Calculated properties

TiSi2, (001) film, about 9 Å thick by MS2 → D(E) averaged from about 0.2 eV below to about 0.2 eV above E_F 0.772 states/eV per atom
Au3Ag2 (Immm), (001) surface plane, 21.5 Å film by PBEsol → average nearest-neighbor distance ⟨d_NN⟩ 2.833 angstrom, slab thickness between the outermost nuclei 19.97 angstrom, shortest nearest-neighbor distance 2.799 angstrom
wurtzite magnesium selenide, (11-20) surface plane, 6.3 Å film by r²SCAN (remark: doubtful: it includes the strain energy of another functional's geometry) → surface energy γ 0.54 J/m^2
ordered Ta0.5Nb0.5Al3 (C2/m), (010) surface plane, 7.7 Å film by PBE → D(E) averaged from about 0.2 eV below to about 0.2 eV above E_F 0.566 states/eV per atom
HfZr3CN3 (P3m1), C-site F, 1 in 4 by optB88-vdW (remark: doubtful: it includes the strain energy of another functional's geometry) → substitution energy -2.74 eV
ordered Cs0.5Rb0.5NiCl3 (P-6m2), neutral Cl vacancy (site 1 of 2), 30-atom cell by r²SCAN → M_tot per cell 11 Bohr magnetons, maximum spin magnetic moment on a single atom 1.602 Bohr magnetons
Ga2AlAsSb2 (P3m1) by PBEsol → formation enthalpy -0.17 eV atom⁻¹
potassium yttrium tetrafluoride (R-3m), (11-20) surface plane, 6.0 Å film by PBE0 → CBM depth below vacuum 1.22 eV
In4AsPN2 (P-42m) by PBEsol → S-wave velocity of the polycrystalline material 2.279 km s⁻¹, Debye temperature derived from elastic moduli 278.0 K
ordered In0.75Ga0.25N (Cm), (010) surface plane, 5.2 Å film by PBE → average nearest-neighbor distance ⟨d_NN⟩ 2.022 angstrom, slab thickness between the outermost nuclei 3.773 angstrom, shortest nearest-neighbor distance 1.874 angstrom
gamma-lithium aluminium oxide, Li-site Mg, 1 in 8 by r2SCAN+D3(BJ) (remark: doubtful: it includes the strain energy of another functional's geometry) → substitution energy 2.33 eV
La2BiO2 (I4/mmm), Lu substituting for La, 25% Lu by WC → D(E) averaged from about 0.4 eV below to about 0.4 eV above E_F 0.156 states/eV per atom